First-principles data

At the DFT-r2SCAN level, B6LiSi11 in Pmna, #53 shows a crystallographic density D_x of 2.30 g/cc, an E_hull (compound itself excluded from the hull) of 59 meV atom⁻¹ and a cohesive energy (E_coh) of 5.05 eV/atom.

At the DFT-r2SCAN level, KN11Si6Th2 in P4bm, #100 shows a cell volume per atom of 12 A^3/atom.

At the DFT-PBEsol level, TiW in Fd-3m, #227 shows a formation enthalpy of 0.0 eV/atom.

At the DFT-r2SCAN level, AlBr3Cl2SeTeY2 in C2, #5 shows a cell volume per atom of 34 A^3/atom.

According to DFT-r2SCAN, Ta3Nb3O10F8 in Cm has a spin polarization of the current (negative for minority spin) of 0.00 %, a smallest principal plasma frequency of 2.33 eV, a largest principal value of the plasma frequency tensor of 3.04 eV, a ρ_0λ of 28.0 10⁻¹⁶ Ω m², a minimum ρλ over the transport axes of 22.4 10⁻¹⁶ Ω m² and a ρ × λ (worst-case axis) of 33.6 10⁻¹⁶ Ω m².

According to DFT-r2SCAN, Ba3GeO18Pb3Ti5 in Cm, #8 has a net spin moment of 0.0 μB/atom.

At the AMSET without the carriers' screening of phonons (r2SCAN's bands fitted to HSE06's, with spin-orbit coupling) level, ordered Tl2SiTe2.5Se0.5 in P-1, #2 shows a relative contribution of polar optical phonons to electron scattering in the pure crystal at 600 K of 96 %, a ratio of the maximum n-type power factor along the best axis to the worst-axis power factor at the same carrier concentration (AMSET, 600 K) of 2.4, an n-type PF_max at 600 K (AMSET, best axis) of 10.7 μW/(cm K²), an AMSET n-type conductivity at 600 K for n = 10¹⁹ cm⁻³ of 13 S/cm and an electron mobility at n = 10¹⁹ cm⁻³ and 600 K (AMSET) of 8 cm²/(V s).

At the DFT-r2SCAN level, the (10-14) Ca2Cu6Mg2Zn9 surface in R-3m, #166 shows a γ_surf of 1.1 J m⁻².

At the Boltzmann equation in PET-OMat, on a structure that the potential relaxed and DFT didn't level, MoNaO2 in R-3m, #166 (temperature: 300) shows a relative coherence contribution to the lattice thermal conductivity at 300 K (BTE, machine-learned potential) of 1.22 %, a 4-phonon scattering normalised by total scattering for heat-transporting modes at 300 K (phonon Boltzmann equation, MLFF) of 16.5 %, a MFP below which phonons contribute 50% of κ_lat at 300 K (ML potential, BTE) of 24.6 nm, a lattice thermal conductivity along the a axis at 300 K from the Boltzmann transport equation with a machine learning interatomic potential of 19.22 W/m-K, a b-axis lattice thermal conductivity at 300 K (machine-learned interatomic potential, phonon BTE) of 19.22 W/m-K and a c-axis phonon thermal conductivity κ_ph at T = 300 K (Boltzmann transport equation, MLFF) of 4.68 W/m-K.

According to DD-RSH-CAM with spin-orbit coupling, chalcopyrite As2BeSi in I-42d, #122 has a calculated minimum direct energy gap less the fundamental gap with the dielectric-dependent range-separated hybrid DD-RSH-CAM of 0.01 eV.

At the r2SCAN+U level, sodium cobalt oxide in Pna21, #33 shows a net spin moment of 0.0 μB/atom.

According to DFT-r2SCAN, scandium tungstate in P213, #198 has a net spin moment of 0.0 μB/atom.